formula	space group	system	theory	remark	result
Pt4Ni3Al2	C2/m	Au substituting for Pt (next to 4 Al, 4 Ni and 4 Pt), 1 in 16	r2SCAN meta-GGA	-	DOS within ~0.4 eV of E_F 0.944 states/eV per atom
ordered Cd0.5Hg0.25Zn0.25Te	P1	-	AM05	-	calculated VBM–CBM gap 0.42 eV
V2MoCr(110)	Fm-3m	10.5 Å film	DFT (PBEsol)	-	vacuum work function 4.75 eV
Cs3H2F	P-3m1	neutral Li interstitial, 24-atom cell	DFT (PBEsol)	doubtful	net spin magnetic moment per cell 0.333 μ_B; maximum local spin moment 0.009 μ_B
Nb5W3	P4/mmm	-	DFT (PBEsol)	-	DOS within ~0.4 eV of E_F 0.894 states/eV per atom
LuSBr	Pmmn	neutral missing S atom (v_S), 24-atom cell	HSE06+D3(BJ)	-	calculated largest eigenvalue gap in the neighborhood of the Fermi level 2.538 eV; calculated energy of the lowest unoccupied state relative to the highest occupied state 1.254 eV
MgMoN2(11-20)	P63/mmc	5.8 Å film	r2SCAN meta-GGA	-	vacuum work function 3.34 eV
NbCoCu	Amm2	Mn atom occupying a Co lattice site (Mn_Co) (6-fold site), 1 in 12	BEEF-vdW	-	DOS within ~0.4 eV of E_F 1.263 states/eV per atom; spin polarization around the Fermi energy -4.53 %; net spin magnetic moment per cell 13.74 μ_B; maximum local spin moment 2.623 μ_B
Hf2ZrTaS8	C2/m	-	vdW-DF-cx	-	DOS within ~0.4 eV of E_F 0.309 states/eV per atom
Li2ScSbS4	P2/m	-	DFT (PBEsol)	-	bulk modulus B 54 GPa
indium monoxide	I4/mmm	-	HSE06 hybrid DFT	-	calculated VBM–CBM gap 1.62 eV
NbMo3S4Se4	Pmm2	neutral missing Mo atom (v_Mo) (site 1 of 3), 24-atom cell	r2SCAN meta-GGA	-	DOS within ~0.4 eV of E_F 0.610 states/eV per atom
Ba2Sr2Ca3	P-1	-	PET-OMAD-S (machine-learned potential)	-	volume 47.7 Å³/atom
ZrInAl2	I-4m2	neutral missing Al atom (v_Al) (site 1 of 2), 36-atom cell	v2-sregTM	-	DOS within ~0.4 eV of E_F 0.455 states/eV per atom
HfMn2O3	P-62c	-	HSE03	-	calculated VBM–CBM gap 0.00 eV
Y3AgZn2(110)	P4/mmm	7.5 Å film	WC	-	vacuum work function 2.76 eV
ordered Ta0.2Nb0.8Ru(110)	P4/m	10.1 Å film	HISS	-	vacuum work function 4.00 eV
Mo2As3	P21/m	-	r2SCAN meta-GGA	-	enthalpy of formation -0.24 eV/atom
V7W2Mo2	C2/m	(100) surface, 16.2 Å film	r2SCAN+SOC	-	vacuum work function 3.45 eV
Cs3Ag2Cl3Br2	I4/mmm	-	DFT (PBEsol)	without LO-TO splitting	highest-frequency Γ mode without LO–TO splitting 242 1/cm
ordered W0.75Mo0.25Se1.75Te0.25	Pm	S atom occupying a Se lattice site (S_Se) (site 5 of 7), 1 in 28	rVV10	-	substitution energy E_sub -0.61 eV
La3ZnIn2(110)	P4/mmm	10.6 Å film	DFT (PBEsol)	-	vacuum work function 2.95 eV
Mo2VSe5Te	Cm	sheet, 2 layers	rVV10	-	magnetization M 0.09 μB/atom
Sc5Hf3N8	R-3m	As substituting for N (next to 3 Hf and 3 Sc), 1 in 16	DFT (PBEsol)	-	DOS within ~0.4 eV of E_F 0.213 states/eV per atom